Computed values

compound & case & method & remark & O 1s binding energy shift without final-state effects, relative to the O average in the defect-free film [eV] & ΔE$_{B}$(O 1s, initial state) with respect to the same site in the defect-free cell [eV] \\
\hline
amorphous ternary oxide containing indium and zinc in a mole ratio of 1 to 1 & O atom (bonded to 1 In and 2 Zn; to 1 In and 3 Zn without the defect; 3.70 Å from the defect) at interstitial H (charge -1; as a hydroxyl; nearest metals Zn at 2.7 Å, In at 2.7 Å, In at 2.8 Å, Zn at 2.8 Å and In at 3.0 Å) & DFT-r2SCAN & not checked against measurements; a learned potential made the glass; it may ionize in a larger cell; metals trap two of the electrons, and in HSE06 such forms are almost never as stable as charge +1; includes a lasting rearrangement of the glass; without the cell's charged background, about 0.2 eV higher per unit of positive charge; with the core hole its sign may differ & 0.12 & 0.27 \\
amorphous oxide with a metal composition of In:Ga:Zn = 1:1:4 & O atom (bonded to 1 In and 3 Zn; 3.53 Å from the defect) at interstitial H (charge -1; as H on metal; nearest metals Zn at 1.7 Å, In at 2.0 Å, Zn at 2.4 Å, Zn at 3.1 Å and Ga at 3.3 Å) & DFT-r2SCAN & not checked against measurements; a learned potential made the glass; usually not the lowest form at this charge; without the cell's charged background, about 0.2 eV higher per unit of positive charge; with the core hole its sign may differ & -0.26 & 0.04 \\
a-InGaZnO$_{4}$ obtained at a quenching rate of 3 K ps⁻¹ & O atom (bonded to 2 In and 1 Zn; 3.75 Å from the defect) at interstitial H (charge -1; as H on metal; nearest metals Zn at 1.8 Å, Zn at 2.0 Å, Ga at 2.0 Å, Ga at 2.8 Å and Zn at 3.1 Å) & DFT-r2SCAN & not checked against measurements; a learned potential made the glass; usually not the lowest form at this charge; without the cell's charged background, about 0.2 eV higher per unit of positive charge; with the core hole its sign may differ & -0.71 & -0.14 \\
In$_{2}$O$_{3}$ with an amorphous structure & O atom (bonded to 4 In; 3.98 Å from the defect) at interstitial H (charge -1; as a hydroxyl; nearest metals In at 2.6 Å, In at 2.7 Å, In at 3.0 Å, In at 3.2 Å and In at 3.2 Å) & DFT-r2SCAN & not checked against measurements; a learned potential made the glass; it may ionize in a larger cell; metals trap two of the electrons, and in HSE06 such forms are almost never as stable as charge +1; includes a lasting rearrangement of the glass; without the cell's charged background, about 0.2 eV higher per unit of positive charge; with the core hole its sign may differ & 0.31 & 0.09 \\